Simulation summary

## FeNb2TeS5 in Cm
rVV10 results
remark: doubtful: the cell and its end members may not have kept one structure
mixing enthalpy with respect to C2/m FeNb2S6 and C2/m FeNb2Te6: 3.833 meV per atom